cubic Y2O3 (Ia-3), pair made of Si substituting for Y and an O monovacancy, charge +3, on the Y site with 6 O at 2.25 to 2.33 Å, atom: Y with 5 O at 2.13 to 2.49 Å, 2.4 Å from the defect
functional: PBEsol ΔSCF on r2SCAN geometries
remark: such values missed their lab check, which had only other elements
ΔE_B(Y 3d) relative to the same site in the perfect lattice: 1.17 eV
ΔE_B(Y 3d) relative to the perfect-crystal Y site average: 1.24 eV

ordered Hf0.5Zr0.5O2 (Pc), pair made of C substituting for O and Y substituting for Zr, polar orthorhombic phase, Hf and Zr in alternate (001) planes, charge +1, on the O site with 2 Zr at 2.04 to 2.16 Å and 1 Hf at 2.13 Å, atom: Y with 7 O at 2.20 to 2.84 Å and 1 C at 2.60 Å, part of the defect
functional: PBEsol ΔSCF on r2SCAN geometries
remark: such values missed their lab check, which had only other elements
Y 3d core-level shift with respect to Y_Hf in the -1 charge state: 0.73 eV